Computed values

F on O's site in amorphous In-Ga-Zn oxide (In:Ga:Zn = 3:2:1), at an O site originally bonded to Ga at 1.88 Å, Ga at 1.89 Å, In at 2.25 Å, In at 2.29 Å by DFT-r2SCAN (remark: a learned potential made the glass; not checked against measurements; one site in one model) -> Fermi level, counted upwards from the conduction band minimum, at which the ion takes two electrons and parts into a neutral O vacancy and a distant ion (charge +1) 0.81 eV
gaseous Pt(CH3O)2(CO)2 by ωB97X-D3(BJ) -> electric dipole moment 3.37 D
FeAl [Pm$\bar{3}$m, cubic], pure shear stress on the (110) plane in the [001] direction by DFT-r2SCAN (remark: a lower, probably false magnetic state was set aside; run without spin, though a magnetic state lies lower at the highest stress; past the first instability in r2SCAN) -> energy increase ΔE relative to the unsheared crystal at 17.5% shear strain 157.3 meV/atom, energy increase ΔE relative to the unsheared crystal at 21% shear strain 214.3 meV/atom, energy increase ΔE relative to the unsheared crystal at 24.5% shear strain 273.5 meV/atom, energy increase ΔE relative to the unsheared crystal at 28% shear strain 333.0 meV/atom, energy increase ΔE relative to the unsheared crystal at 31.5% shear strain 392.0 meV/atom, energy increase ΔE relative to the unsheared crystal at 35% shear strain 449.5 meV/atom
wurtzite GaN, Be$_{Ga}$-F$_{i}$, q = -1, S = 1/2, approximate Cs symmetry by DD-PBE0 on HSE06 geometries -> spin population summed over all Be atoms 0.00 electrons, spin population summed over all F atoms 0.11 electrons, spin population summed over all Ga atoms 0.00 electrons, spin population summed over all N atoms 0.89 electrons
amorphous Ga-Zn oxide (Ga:Zn = 1:1), O atom (neighbours Ga at 1.82 Å (which has 4 O), Ga at 1.94 Å (3 O), Ga at 1.96 Å (5 O); 2.8 Å from the defect) at an O vacancy (charge 0; the missing O was bonded to 3 Ga; nearest metals Ga at 1.5 Å, Ga at 1.7 Å, Ga at 2.7 Å, Zn at 3.1 Å and Zn at 3.2 Å), 1 eV broadening, energy scale calibrated to ZnO's measured peak by LAK with a full core hole on r2SCAN geometries (remark: not checked against measurements; a learned potential made the glass) -> absolute height of the 1st of 3 peaks in the oxygen K-edge absorption spectrum 1.14 Mb, O K-edge absorption cross section at the 2nd of 3 peaks 0.57 Mb, O K-edge XANES intensity at the top of peak 3 of 3 (as a cross section) 0.43 Mb
zincblende ZnO with 4.17% Sn and 4.17% charge-compensating vacancies on the cation sublattice, relaxed lattice parameters and positions (zero stress), one Zn$_{44}$Sn$_{2}$O$_{48}$ SQS, no configurational averaging by r2SCAN+rVV10 (remark: not checked against measurements) -> lattice parameter a 4.552 Å
HfN [Fm$\bar{3}$m, cubic], free-standing (110) slab, 0.48 nm thick,, 3 atomic layers thick, [1$\bar{1}$0] transport direction, T = 300 K by RPBE on rescaled r2SCAN geometries (remark: not checked against measurements) -> ballistic conductance per unit width at E − E$_{F}$ = -0.2 eV 5.99 G₀/nm, ballistic conductance per unit width at E − E$_{F}$ = -0.1 eV 6.30 G₀/nm, ballistic conductance per unit width at E − E$_{F}$ = +0.1 eV 6.51 G₀/nm, ballistic conductance per unit width at E − E$_{F}$ = +0.2 eV 5.75 G₀/nm
ordered Hf$_{0.5}$Zr$_{0.5}$O$_{2}$ [Pc, monoclinic], W$_{Hf}$-H$_{i}$, μ$_{tot}$(q = -1) = 2 μB, μ$_{tot}$(q = -2) = 1 μB, q = -1 in a metastable atomic configuration by DFT-r2SCAN (remark: the host also self-traps holes; such barriers missed their lab check, and real ones can be far lower) -> classical activation energy for hole capture at charge -2, from the CC diagram 2.40 eV, Marcus hole-capture barrier, q = -2 1.61 eV
zinc blende BeO, stress-free by HSE06 on r2SCAN+rVV10 geometries (remark: not checked against measurements) -> ΔE$_{v}$ relative to wurtzite (anion alignment) -0.04 eV, ΔCBM vs. wurtzite, anion alignment -0.98 eV
amorphous phase of GeSe$_{2}$, reaction Se-Se + CH3OH → Se-OCH3 + H-Se of one molecule with one Se-Se bond, at one 2.31 Å bond picked for a low product, with the attacked Se bonded to 1 Se and 1 Ge, and the leaving Se to 1 Se and 1 Ge at an angle of 108° to the bond, at the transition state by r2SCAN+rVV10 (remark: a learned potential made the glass; the highest of 2 saddles) -> partial charge of the attacked selenium from Bader analysis 0.33 e, partial charge (Bader) on the leaving Se 0.02 e, Bader charge of the molecule-derived O -1.00 e, Bader charge of the transferred hydrogen 0.00 e
Ru [P6$_{3}$/mmc, hexagonal], ordered alloy with W substituting for 1 of 16 Ru atoms, charge-neutral Ru$_{15}$W cell with P$\bar{6}$m2 symmetry, under [0001] uniaxial tensile stress, remaining stresses zero by DFT-PBEsol -> true stress in tension at 1% strain 5.91 GPa, true stress in tension at 2.5% strain 14.2 GPa, true stress in tension at 5% strain 26.5 GPa, true stress in tension at 7.5% strain 36.8 GPa, true stress in tension at 10% strain 44.8 GPa, true stress in tension at 11.2% strain 47.4 GPa
bare Cu2O(111), surface Cu atom (bonded to O, and to C of the adsorbate; 0.6 Å below the adsorbate-free surface's top heavy atom) beside reacted Hf(MeCp)2Me(OMe) (split into C13H17HfO (on O) and CH3 (on Cu)), coverage 0.81 per nm² by r2SCAN ΔSCF on r2SCAN+rVV10 geometries (remark: its lab check passed, but had no case like this; another termination may be more stable; the surface is metastable, as it has a lower form; includes a rearrangement of the slab; other products may be lower; less sure for a transition metal in a compound) -> ΔE$_{B}$(Cu 2p3/2) relative to the substrate line 0.06 eV, initial-state term of ΔE$_{B}$(Cu 2p3/2) relative to the substrate line -0.09 eV, relaxation contribution to the Cu 2p3/2 chemical shift with respect to the substrate peak 0.15 eV